Compound & Case & Functional & Remark & Result \\
\hline
N on O's site in amorphous InGaZnO4 & at an O site originally bonded to Ga at 1.89 Å, Zn at 1.95 Å, In at 2.12 Å, Fermi level at the conduction band minimum, against ½N2 and ½O2 & HSE06 hybrid DFT & a learned potential made the glass; not checked against measurements, and a related check on crystals missed; one site in one model; includes a lasting rearrangement of the glass & E$_f$ (q = +1) 5.68 eV \\
adsorbed SiHBr$_2$ on Mo(111) & - & rev-vdW-DF2 & this method missed its lab check; some starts fell apart, so it may be short-lived & formation energy w.r.t. HBr(g) + SiH$_4$(g) + H$_2$(g) -4.12 eV \\
one N atom replacing one O atom in amorphous In-Ga-Zn oxide (In:Ga:Zn atomic ratio 1:1:2) & at an O site originally bonded to In at 2.04 Å, Zn at 2.07 Å, Zn at 2.10 Å, In at 2.17 Å, Fermi level at the conduction band minimum, against ½N2 and ½O2 & HSE06 hybrid DFT & a learned potential made the glass; not checked against measurements, and a related check on crystals missed; a single hole may be bound too weakly; one site in one model & E$_f$ (q = 0) 4.61 eV \\
adsorbed CF$_2$C(O)CC(CF$_3$)O on Ir(211) & - & RPBE//rev-vdW-DF2 & the same calculation in rev-vdW-DF2 missed its lab check & formation energy w.r.t. H$_2$O(g) + CH$_4$(g) + HF(g) + H$_2$(g) 10.86 eV \\
CH3C(C)NCCH adsorbed on Co/Si-terminated CoSi(100) & - & r²SCAN+rVV10//rev-vdW-DF2 & the same calculation in rev-vdW-DF2 missed its lab check; the slab's lower magnetic state isn't used & formation energy w.r.t. CH$_4$(g) + NH$_3$(g) + H$_2$(g) 7.32 eV \\
O-site F in amorphous In-Ga mixed oxide ([In]:[Ga] = 1:2) & O position with first-shell Ga at 1.94, 1.97 Å and In at 2.19 Å in the undefected host, E$_F$ at the CB minimum, (1/2)F$_2$ and (1/2)O$_2$ as energy references & DD-PBE0 & a learned potential made the glass; not checked against measurements; one site in one model; includes a lasting rearrangement of the glass & E$_f$ (q = -1) 0.19 eV \\
Cu(CH3C(O)CHC(CH2)O)(acac) adsorbed on Al-terminated θ-CuAl2(001) & acac: acetylacetonate & optB88-vdW//rev-vdW-DF2 & the same calculation in rev-vdW-DF2 missed its lab check; the surface itself rearranges; a bond is so stretched that an adsorbate may be little more than its pieces & formation energy w.r.t. Cu(s) + CH$_4$(g) + H$_2$O(g) + H$_2$(g) 6.05 eV \\
adsorbed CH$_3$C(CH$_2$)(O)C(CH$_2$)CH$_2$ on Ru(10-11) & - & RPBE//rev-vdW-DF2 & the same calculation in rev-vdW-DF2 missed its lab check & formation energy w.r.t. CH$_4$(g) + H$_2$O(g) + H$_2$(g) 6.60 eV \\
adsorbed BOC(CH$_3$)(CHC(CH$_3$)(O)) on Cu(111) & - & RPBE//rev-vdW-DF2 & the same calculation in rev-vdW-DF2 missed its lab check & formation energy w.r.t. BH$_3$(g) + H$_2$O(g) + CH$_4$(g) + H$_2$(g) 6.14 eV \\
F on O's site in amorphous In2O3 & at an O site originally bonded to In at 2.04 Å, In at 2.05 Å, In at 2.10 Å, Fermi level at the conduction band minimum, against ½F2 and ½O2 & HSE06 (relaxed in HSE06) & a learned potential made the glass; not checked against measurements; one site in one model; may include the glass's own relaxation; the ion has left its site, so it's more like an interstitial near a neutral vacancy & E$_f$ (q = -1) -0.16 eV \\
Ti(CH$_3$)$_2$Cl$_2$ adsorbate on γ-phase TiAl(110) with Al termination & - & optB88-vdW//rev-vdW-DF2 & the same calculation in rev-vdW-DF2 missed its lab check & formation energy w.r.t. Ti(s) + CH$_4$(g) + HCl(g) + H$_2$(g) -3.50 eV \\
Cl interstitial in amorphous Ga$_2$O$_3$ & where the charge -1 state is a chloride ion with Cl bound to one Ga at 2.30 Å and another at 2.56 Å, Fermi energy at the conduction band edge, relative to half a Cl$_2$ molecule & DD-PBE0 & a learned potential made the glass; not checked against measurements; one site in one model & E$_f$ (q = -1) -1.50 eV \\
atomic N adsorbed on N-terminated ε-TaN(10-11) & - & r²SCAN+rVV10//rev-vdW-DF2 & the same calculation in rev-vdW-DF2 missed its lab check & formation energy referenced to gas-phase NH$_3$ and H$_2$ -0.69 eV \\
C2H5 adsorbed on Al-terminated Al3Ti(110) & - & rev-vdW-DF2 & this method missed its lab check & formation energy referenced to gas-phase CH$_4$ and H$_2$ 1.19 eV \\
Ti(cyclo[CCHCHCHCH]) adsorbed on N/Ti-terminated TiN(100) & - & r²SCAN+rVV10//rev-vdW-DF2 & the same calculation in rev-vdW-DF2 missed its lab check & formation energy with Ti(s), CH$_4$(g) and H$_2$(g) as reference states 6.28 eV \\
SiH2Br adsorbed on Sc/Si-terminated ScSi(010) (axes c < a < b) & - & rev-vdW-DF2 & this method missed its lab check; a bond is so stretched that an adsorbate may be little more than its pieces; some starts fell apart, so it may be short-lived & formation energy w.r.t. SiH$_4$(g) + HBr(g) + H$_2$(g) -2.73 eV \\
Al(Me-amd) adsorbed on Ni(111) & Me-amd: N,N'-dimethylacetamidinate & rev-vdW-DF2 & this method missed its lab check & formation energy w.r.t. Al(s) + CH$_4$(g) + NH$_3$(g) + H$_2$(g) 1.72 eV \\
RhH(CO)3 adsorbed on Rh(111) & - & optB88-vdW//rev-vdW-DF2 & the same calculation in rev-vdW-DF2 missed its lab check & formation energy w.r.t. Rh(s) + CH$_4$(g) + H$_2$O(g) + H$_2$(g) 3.04 eV \\
tmm adsorbed on Al-terminated RuAl(100) & tmm: trimethylenemethane & RPBE//rev-vdW-DF2 & the same calculation in rev-vdW-DF2 missed its lab check & formation energy referenced to gas-phase CH$_4$ and H$_2$ 3.70 eV \\
atomic Si adsorbed on Si-terminated tetragonal MoSi2(112) precovered with 12.1 O per nm² & in-plane cell area 1.24 nm² & RPBE//rev-vdW-DF2 & the same calculation in rev-vdW-DF2 missed its lab check on clean surfaces; the surface itself rearranges; the layer rearranges into a higher form than its reference, and a lower one may exist; the layer has a lower arrangement that the search missed; may include a further rebuilding of the surface & formation energy referenced to gas-phase SiH$_4$ and H$_2$ 1.24 eV; E$_{ads}$ − E$_{ads}$(clean surface), positive if weaker 1.23 eV \\
adsorbed CH$_3$CH$_2$C(O)CHCHCHCH on Co(0001) & - & r²SCAN+rVV10//rev-vdW-DF2 & the same calculation in rev-vdW-DF2 missed its lab check & formation energy w.r.t. CH$_4$(g) + H$_2$O(g) + H$_2$(g) 6.74 eV \\
interstitial F in amorphous In-Ga-Zn-O with an In:Ga:Zn atomic ratio of 1:2:1 & at a site where it rests at charge -1 as a fluoride ion, with F bonded to Ga at 1.97 Å, Zn at 2.11 Å, In at 2.45 Å, Fermi level at the conduction band minimum, against ½F2 & HSE06 hybrid DFT & a learned potential made the glass; not checked against measurements; one site in one model & E$_f$ (q = -1) -2.93 eV \\
CH$_2$C(CH$_2$)NH$_2$ on Si-terminated NiSi$_2$(111) & - & optB88-vdW//rev-vdW-DF2 & the same calculation in rev-vdW-DF2 missed its lab check & formation energy w.r.t. CH$_4$(g) + NH$_3$(g) + H$_2$(g) 2.08 eV \\
Ta(CH$_3$)$_3$Cl on Si-terminated TaSi$_2$(10-12) & - & RPBE//rev-vdW-DF2 & the same calculation in rev-vdW-DF2 missed its lab check; some starts fell apart, so it may be short-lived & formation energy w.r.t. Ta(s) + CH$_4$(g) + HCl(g) + H$_2$(g) 2.25 eV \\
an interstitial O2 molecule in amorphous In-Ga-Zn oxide (In:Ga:Zn = 1:4:1) & at a site beside a void where it rests at charge 0 as a triplet O2 molecule, with O bonded to no metal, and O bonded to In at 2.62 Å, Fermi level at the conduction band minimum, against O2 gas & HSE06 hybrid DFT & a learned potential made the glass; not checked against measurements, and a related check on crystals missed; without dispersion; one site in one model; includes a lasting rearrangement of the glass & E$_f$ (q = 0) 1.71 eV \\
SiClF$_2$ adsorbed on the Ni/Si-terminated NiSi(111) surface & - & optB88-vdW//rev-vdW-DF2 & the same calculation in rev-vdW-DF2 missed its lab check & formation energy w.r.t. HF(g) + SiH$_4$(g) + HCl(g) + H$_2$(g) -4.47 eV \\
an interstitial O2 molecule in amorphous In-Ga-Zn oxide (In:Ga:Zn = 2:1:1) & at a site beside a void where it rests at charge 0 as a triplet O2 molecule, with O bonded to In at 2.54 Å, In at 2.57 Å, and O bonded to no metal, Fermi level at the conduction band minimum, against O2 gas & HSE06 hybrid DFT & a learned potential made the glass; not checked against measurements, and a related check on crystals missed; without dispersion; one site in one model; includes a lasting rearrangement of the glass & E$_f$ (q = -2) 0.09 eV \\
one Cl atom replacing one O atom in amorphous In-Ga-Zn oxide (In:Ga:Zn atomic ratio 3:1:1) & O position with first-shell Ga at 1.85, 1.95 Å and In at 2.16 Å in the undefected host, E$_F$ at the CB minimum, (1/2)Cl$_2$ and (1/2)O$_2$ as energy references & HSE06 hybrid DFT & a learned potential made the glass; not checked against measurements; one site in one model & E$_f$ (q = +1) 0.72 eV; E$_f$ (q = -1) 3.92 eV \\
AlH$_3$I adsorbed on the Al/Sc-terminated Al$_3$Sc(111) surface & - & r²SCAN+rVV10//rev-vdW-DF2 & the same calculation in rev-vdW-DF2 missed its lab check; a pose with a barely broken bond is lower; some starts fell apart, so it may be short-lived & formation energy with Al(s), HI(g) and H$_2$(g) as reference states -1.85 eV \\
PF on Si-terminated CoSi$_2$(111) & - & RPBE//rev-vdW-DF2 & the same calculation in rev-vdW-DF2 missed its lab check & formation energy w.r.t. HF(g) + PH$_3$(g) + H$_2$(g) -0.54 eV \\
acac adsorbed on Al/Ni-terminated NiAl(110) precovered with 6.4 O per nm² & 0.94 nm² cell, acac: acetylacetonate & r²SCAN+rVV10//rev-vdW-DF2 & the same calculation in rev-vdW-DF2 missed its lab check on clean surfaces; the search may have missed a lower arrangement of the layer & formation energy w.r.t. CH$_4$(g) + H$_2$O(g) + H$_2$(g) 4.19 eV; E$_{ads}$ − E$_{ads}$(clean surface), positive if weaker -0.43 eV \\
O-site F in amorphous In-Zn mixed oxide ([In]:[Zn] = 2:1) & former O site (4 × In, originally 2.07, 2.15, 2.23, 2.52 Å), E$_F$ at CB edge, vs. 1/2 F$_2$ and 1/2 O$_2$ & DD-PBE0 & a learned potential made the glass; not checked against measurements; one site in one model; the ion has left its site, so it's more like an interstitial near a neutral vacancy & E$_f$ (q = -1) 0.31 eV \\